Computed values

Crystal & Symmetry & System & Theory & Remark & Result \\
\hline
sodium lithium yttrium fluoride (NaLiY₂F₈) & Cmcm, #63 & neutral fluorine vacancy (V_F) (next to 2 Y), 24-atom host supercell & TM & - & total spin magnetic moment of the cell 1 μ_B; largest atomic spin magnetic moment 0.171 μ_B \\
strontium iridium oxide (Sr₄IrO₆) & R3̄c, #167 & chlorine dopant on an oxygen site (Cl_O), dopant: Cl, 8.33% & BLYP & - & total spin magnetic moment of the cell 1 μ_B; largest atomic spin magnetic moment 0.490 μ_B \\
chalcopyrite-type CuPN₂ & - & nickel dopant on a phosphorus site (Ni_P), 1 out of 8 & DFT-r2SCAN & - & total spin magnetic moment of the cell 5 μ_B; largest atomic spin magnetic moment 1.646 μ_B \\
magnesium zinc selenide (MgZnSe₂) & Cm, #8 & neutral magnesium vacancy (V_Mg) (site 2 of 4), 32-atom host supercell & optB86b-vdW & doubtful: the moment doesn't fit the electron count, so bands are partly filled on this k-mesh & total spin magnetic moment of the cell 1.864 μ_B; largest atomic spin magnetic moment 0.287 μ_B \\
CaRuO4 & I41/amd & La substituting for Ca, 1 in 6 & DFT-PBEsol & doubtful & total spin magnetic moment of the cell 0.010 μ_B; largest atomic spin magnetic moment 0.788 μ_B \\
cadmium polonide & F4̄3m, #216 & neutral cadmium-on-polonium antisite (Cd_Po), 32-atom host supercell & r²SCAN+rVV10 & doubtful: the moment doesn't fit the electron count, so bands are partly filled on this k-mesh & total spin magnetic moment of the cell 0.593 μ_B; largest atomic spin magnetic moment 0.061 μ_B \\
rubidium potassium copper arsenide (RbK₂Cu₃As₂) & R3̄m, #166 & tin dopant on an arsenic site (Sn_As), 1 out of 8 & r²SCAN50 & - & total spin magnetic moment of the cell 1 μ_B; largest atomic spin magnetic moment 0.296 μ_B \\
yttrium cobalt oxide (YCo₃O₆) & C2/m, #12 & manganese dopant on a cobalt site (Mn_Co) (site 1 of 2), 1 out of 9 & DFT-r2SCAN & - & total spin magnetic moment of the cell 4 μ_B; largest atomic spin magnetic moment 3.435 μ_B \\
NbIr intermetallic & Pmma, #51 & iron dopant on a niobium site (Fe_Nb) (site 2 of 2), 1 out of 12 & DFT-HSE06 & doubtful & total spin magnetic moment of the cell 2.475 μ_B \\
Mo₄SSe₅Te₂ & P3m1, #156 & neutral molybdenum vacancy (V_Mo) (site 3 of 4), 36-atom host supercell & r²SCAN+D3(BJ) & doubtful: the moment doesn't fit the electron count, so bands are partly filled on this k-mesh & total spin magnetic moment of the cell 1.101 μ_B; largest atomic spin magnetic moment 0.128 μ_B \\
chalcopyrite CuGaSe2 & I-42d & Ta substituting for Cu, 1 in 8 & DFT-r2SCAN & - & total spin magnetic moment of the cell 0.074 μ_B; largest atomic spin magnetic moment 0.067 μ_B \\
CsRbAg₂HfSe₄ & P2, #3 & neutral hafnium vacancy (V_Hf), 36-atom host supercell & r²SCAN+D3(BJ) & - & total spin magnetic moment of the cell 2 μ_B; largest atomic spin magnetic moment 0.320 μ_B \\
Cd3Hg3S4Se2 & P3m1 & As substituting for Se (next to 4 Cd), 1 in 6 & DFT-HSE06 & doubtful & total spin magnetic moment of the cell 0.000 μ_B; largest atomic spin magnetic moment 0.000 μ_B \\
calcium metavanadate & C2/m, #12 & tantalum dopant on a calcium site (Ta_Ca), dopant: Ta, 16.7% & DFT-r2SCAN & - & total spin magnetic moment of the cell 3 μ_B; largest atomic spin magnetic moment 0.722 μ_B \\
hexagonal InGaO₃ & P6₃/mmc, #194 & ruthenium dopant on a gallium site (Ru_Ga), 1 out of 6 & DFT-r2SCAN & - & total spin magnetic moment of the cell 3.062 μ_B \\
rock-salt PbSe & Fm-3m & Gd substituting for Pb, 1 in 16 & DFT-r2SCAN & doubtful & total spin magnetic moment of the cell 6.905 μ_B; largest atomic spin magnetic moment 7.025 μ_B \\
cesium chromium selenide (CsCrSe₂) & R3̄m, #166 & phosphorus dopant on a selenium site (P_Se), 1 out of 14 & DFT-r2SCAN & - & total spin magnetic moment of the cell 20 μ_B; largest atomic spin magnetic moment 3.157 μ_B \\
SrSn2Te3 & Pmc21 & neutral Te-on-Sn antisite (6-fold site), 24-atom cell & DFT-PBEsol & doubtful & total spin magnetic moment of the cell 0.346 μ_B; largest atomic spin magnetic moment 0.083 μ_B \\
Al₃PAs₂ & Pm, #6 & neutral arsenic vacancy (V_As) (site 3 of 4), 48-atom host supercell & DFT-PBEsol & doubtful & total spin magnetic moment of the cell 0.500 μ_B; largest atomic spin magnetic moment 0.065 μ_B \\
α-lithia & - & palladium dopant on a lithium site (Pd_Li), 1 out of 32 & r²SCAN+rVV10 & - & total spin magnetic moment of the cell 1 μ_B; largest atomic spin magnetic moment 0.606 μ_B \\
LiNbO3-type zinc metagermanate & - & iron dopant on a germanium site (Fe_Ge), 1 out of 8 & optPBE-vdW & - & total spin magnetic moment of the cell 1.999 μ_B; largest atomic spin magnetic moment 1.652 μ_B \\
SrTa4O11 & P6322 & Na substituting for Ta (site 1 of 2), 1 in 8 & PBEsol+SOC & - & total spin magnetic moment of the cell 3.99 μ_B; largest atomic spin magnetic moment 0.448 μ_B; largest absolute orbital contribution to an atom's magnetic moment 0.006 μ_B \\
wurtzite-stannite Cu2ZnGeS4 & Pmn21 & V substituting for Zn, 1 in 4 & DFT-r2SCAN & - & total spin magnetic moment of the cell 3 μ_B; largest atomic spin magnetic moment 2.374 μ_B \\
benitoite-type BaSi₄O₉ & - & hydrogen dopant on an oxygen site (H_O) (3-fold site), 1 out of 18 & DFT-PBEsol & doubtful: the moment doesn't fit the electron count, so bands are partly filled on this k-mesh & total spin magnetic moment of the cell 0.569 μ_B; largest atomic spin magnetic moment 0.035 μ_B \\